{"compound": "otherwise H-covered Si(110)", "system": "band of the Si-H stretch of SiH bonded to Si (one mode per cell) at the reacting site after the step Si2H5* → SiH* + SiH4(g) (at two bonded surface atoms (Si-Si2H5 and Si-H)), 1.3 nm² cell", "method": "r²SCAN+rVV10", "remark": "the product may have lower forms", "mean length of the bonds involved in the stretch [Å]": 1.510, "longitudinal interatomic force constant (Cartesian IFC) of the bond [eV/Å²]": 14.9}
{"compound": "SiO2(101) (α-cristobalite, 4.9 single silanols/nm²)", "system": "band of the antisymmetric Si-O stretch of O bonded to two Si (one mode per cell) at the reacting site after the step O-SiH3* + H2O → O-SiH2(OH)* + H2 (earlier: SiH3(NiPr2) binds at O-H and loses NiPr2 as HNiPr2), computational cell 1.6 nm² in area", "method": "rev-vdW-DF2", "remark": "the product may have lower forms", "mean length of the bonds involved in the stretch [Å]": 1.626}
{"compound": "β-Si3N4(0001) covered with NH2 (6.0 nm⁻²) and NH (6.0 nm⁻²)", "system": "band of the antisymmetric Si-H stretch of SiH3 bonded to N (one mode per cell) at the reacting site after the step N-H* + SiH3(NiPr2) → N-SiH3* + HNiPr2, computational cell 1.5 nm² in area", "method": "r²SCAN+rVV10", "remark": "the product may have lower forms", "mean length of the bonds involved in the stretch [Å]": 1.492, "longitudinal interatomic force constant (Cartesian IFC) of the bond [eV/Å²]": 15.5}